Simulation summary

Cd2 Ga1 Li1 S4 (I4̄) by HSEsol => net magnetic moment 0.00 μB/atom
Nb4C2N (I4/mmm) by DFT-r2SCAN => net magnetic moment 0.00 μB/atom
Mg3 Pt4 Zn1 (P4/mmm) by DFT-PBEsol => net magnetic moment 0.00 μB/atom
Br2 F1 Rb1 Sn1 (Cm) by DFT-HSE06 => net magnetic moment 0.00 μB/atom
LiMnTe2 (Pc) by DFT-r2SCAN => net magnetic moment 0.00 μB/atom
Au9 Na2 Zn8 (R3̄m) by DFT-r2SCAN => net magnetic moment 0.00 μB/atom
C6 Te1 Y1 (P3m1) by r2SCAN+rVV10 => net magnetic moment 0.00 μB/atom
vanadium(III) oxybromide (VOBr) (Pmmn) by r2SCAN+U => net magnetic moment 0.00 μB/atom
Mn2 O6 Te1 (R3) by r2SCAN+U => net magnetic moment 0.00 μB/atom
Cs1 P1 Sr1 (P4/nmm) by r2SCAN+rVV10 => net magnetic moment 0.00 μB/atom
Al6 Co1 La2 (Fm3̄m) by DFT-PBE => net magnetic moment 0.00 μB/atom
Cd1 Sn1 Sr1 (P6₃mc) by DFT-PBE => net magnetic moment 0.00 μB/atom
Bi1 La1 S3 (P2₁/m) by HSE06+D3 => net magnetic moment 0.00 μB/atom
Fe1 Mn1 O8 W2 (P2/c) by r2SCAN+U => net magnetic moment 0.08 μB/atom
Al3 C4 Ti2 (P6₃/mmc) by DFT-r2SCAN => net magnetic moment 0.00 μB/atom
Ni2 Si2 Ta1 (I4/mmm) by r2SCAN+rVV10 => net magnetic moment 0.00 μB/atom
Cs1 O7 Sb1 Zn4 (P6₃mc) by r2SCAN+rVV10 => net magnetic moment 0.00 μB/atom
In1 Pa2 Pt2 (P4/mbm) by DFT-r2SCAN => net magnetic moment 0.00 μB/atom
YZrO2N (Pna21) by DFT-r2SCAN => net magnetic moment 0.00 μB/atom
CsMnBr3 (P63/mmc) by r2SCAN+U+rVV10 => net magnetic moment 0.00 μB/atom
B2 Ba1 O6 Si1 (P1) by DFT-r2SCAN => net magnetic moment 0.00 μB/atom
Al1 Cd1 P1 S1 (I2₁2₁2₁) by r2SCANh => net magnetic moment 0.00 μB/atom
Ni8 O48 P8 Sr13 (C2/m) by r2SCAN+U (remark: the magnetic order is undecided) => net magnetic moment 0.03 μB/atom
Ge1 K3 Li1 O4 (C2) by DFT-PBE => net magnetic moment 0.00 μB/atom